Calculated properties

Crystal  Space group  Functional  Remark  Result  observed
C₆Si₅Ti  #146  GFN1-xTB (tight binding)  -  hole conductivity effective mass (directional harmonic mean) 3.465 m₀; Hill shear modulus 99.57 GPa; polycrystalline Young's modulus (Hill) 253.4 GPa; elastic modulus C11 327.7 GPa; elastic modulus C12 125.8 GPa  -
CuRbS  #194  r2SCAN meta-GGA  -  hole conductivity effective mass (directional harmonic mean) 0.319 m₀  -
GaNbPt  #216  r2SCAN-L  doubtful  hole conductivity effective mass (directional harmonic mean) 0.209 m₀  -
HgS₅Zn₄  #82  r2SCAN meta-GGA  -  hole conductivity effective mass (directional harmonic mean) 0.365 m₀  -
Cs₂S₂Se₂SrZn₂  #12  r2SCAN meta-GGA  -  hole conductivity effective mass (directional harmonic mean) 0.792 m₀; maximum zone-centre phonon frequency ω_max of the modelled cell 314.2 cm⁻¹; ΔH_mix relative to Cs₂SrZn₂Se₄ (C2/m) and Cs₂SrZn₂S₄ (C2/m) -6.813 meV/atom  -
LiAlSe2  P-3m1  DFT (PBEsol)  -  hole conductivity effective mass (directional harmonic mean) 0.459 m₀; Hill shear modulus 33.72 GPa; polycrystalline Young's modulus (Hill) 83.64 GPa; elastic modulus C11 127.2 GPa; elastic modulus C12 42.63 GPa  -
AuC₄CsN₄Rb₂  #9  r2SCAN+D3(BJ)-ATM  doubtful  hole conductivity effective mass (directional harmonic mean) 7.955 m₀  -
Br₂CsI₄In₂Y  #1  r2SCAN meta-GGA  -  hole conductivity effective mass (directional harmonic mean) 0.948 m₀; maximum zone-centre phonon frequency ω_max of the modelled cell 175.6 cm⁻¹; ΔH_mix relative to CsYIn₂Br₆ (R3) and CsYIn₂I₆ (R3) -3.678 meV/atom  -
AuLiO₄Sr₂  #123  mBJ  -  hole conductivity effective mass (directional harmonic mean) 1.579 m₀  -
InS₂Y  #160  r2SCAN meta-GGA  -  hole conductivity effective mass (directional harmonic mean) 0.348 m₀  -
Ca₃S₂SrTe₂  #65  DFT (PBEsol)  -  hole conductivity effective mass (directional harmonic mean) 0.353 m₀; Hill shear modulus 29.78 GPa; polycrystalline Young's modulus (Hill) 73.61 GPa; maximum zone-centre phonon frequency ω_max of the modelled cell 263.4 cm⁻¹; ΔH_mix relative to SrCa₃S₄ (Cmmm) and SrCa₃Te₄ (Cmmm) 96.62 meV/atom; Poisson's ratio ν_H in the Hill approximation 0.236  -
NaBHfO4  I-4  DFT (PBEsol)  -  hole conductivity effective mass (directional harmonic mean) 3.175 m₀; Hill shear modulus 28.61 GPa; polycrystalline Young's modulus (Hill) 72.99 GPa; elastic modulus C11 102.8 GPa; elastic modulus C12 30.36 GPa  -
C₂CdN₂Se₂  #15  DFT (PBEsol)  doubtful  hole conductivity effective mass (directional harmonic mean) 1.256 m₀  -
CdHgSe₄Zn₂  #121  r2SCAN meta-GGA  -  hole conductivity effective mass (directional harmonic mean) 0.189 m₀; maximum zone-centre phonon frequency ω_max of the modelled cell 204.3 cm⁻¹  -
CdZn3S2Se2  Amm2  DFT-LDA  -  hole conductivity effective mass (directional harmonic mean) 0.281 m₀; Hill shear modulus 27.96 GPa; polycrystalline Young's modulus (Hill) 74.32 GPa; Poisson's ratio ν_H in the Hill approximation 0.329; longitudinal wave velocity of the polycrystalline aggregate 4.636 km/s  -
Al₂As₃Ga₂Sb  #5  rev-vdW-DF2  -  hole conductivity effective mass (directional harmonic mean) 0.110 m₀; Hill shear modulus 36.42 GPa; polycrystalline Young's modulus (Hill) 90.54 GPa; Poisson's ratio ν_H in the Hill approximation 0.243; H_V (empirical estimate) 5.499 GPa  -
Hf₂La₂O₅Se₂  #139  DFT (PBEsol)  -  hole conductivity effective mass (directional harmonic mean) 0.530 m₀; Hill shear modulus 53.82 GPa; polycrystalline Young's modulus (Hill) 140.5 GPa; elastic modulus C11 226.5 GPa; elastic modulus C12 73.79 GPa  -
BaFScSe₂  #123  r2SCAN meta-GGA  -  hole conductivity effective mass (directional harmonic mean) 0.424 m₀  -
BeCuInSe3  Cm  DFT (PBEsol)  doubtful  hole conductivity effective mass (directional harmonic mean) 0.180 m₀  -
MgSSe₂Zn₂  #119  PBEsol+D3  -  hole conductivity effective mass (directional harmonic mean) 0.358 m₀  -
O₈PbSiSn₂  #44  mBEEF  -  hole conductivity effective mass (directional harmonic mean) 1.585 m₀  -
Cl₆CsInKLi  #156  TM  -  hole conductivity effective mass (directional harmonic mean) 1.634 m₀  -
HfSnGe2O8  Pmmm  DFT (PBEsol)  -  hole conductivity effective mass (directional harmonic mean) 1.518 m₀; Hill shear modulus 109.8 GPa; polycrystalline Young's modulus (Hill) 281.9 GPa; Poisson's ratio ν_H in the Hill approximation 0.284; longitudinal wave velocity of the polycrystalline aggregate 7.083 km/s  -
InSSiTe₂  #5  r2SCAN+D3(BJ)  -  hole conductivity effective mass (directional harmonic mean) 0.543 m₀; maximum zone-centre phonon frequency ω_max of the modelled cell 529.7 cm⁻¹; ΔH_mix relative to InSiTe₃ (P3̄1m) and InSiS₃ (P3̄1m) 14.64 meV/atom  -
BaMgO₆Pt₂  #38  TASK  doubtful  hole conductivity effective mass (directional harmonic mean) 2.084 m₀  -
Mg2GeO4  Fddd  DFT (PBEsol)  -  hole conductivity effective mass (directional harmonic mean) 1.460 m₀; Hill shear modulus 53.76 GPa; polycrystalline Young's modulus (Hill) 140.0 GPa; relative energy E_rel (reference: Fd3̄m structure) 113.0 meV/atom; Poisson's ratio ν_H in the Hill approximation 0.302  Mg2GeO4 (spinel, Fd-3m): shear modulus 110 GPa (single crystal, 298 K)
Be₂HgTe₄Zn  #156  r2SCAN meta-GGA  -  hole conductivity effective mass (directional harmonic mean) 0.303 m₀  -
Mg₃SeTe₃Zn  #6  DFT (PBEsol)  -  hole conductivity effective mass (directional harmonic mean) 0.364 m₀  -
CdGa₂HfO₆  #164  rVV10  doubtful  hole conductivity effective mass (directional harmonic mean) 2.091 m₀  -
O₃SnTi  #11  optB88-vdW  -  hole conductivity effective mass (directional harmonic mean) 1.239 m₀  -
Cl₄Li₂Mg  #65  DFT (PBEsol)  doubtful  hole conductivity effective mass (directional harmonic mean) 1.424 m₀  -
KSrBi  F-43m  DFT-LDA  doubtful  hole conductivity effective mass (directional harmonic mean) 0.954 m₀  -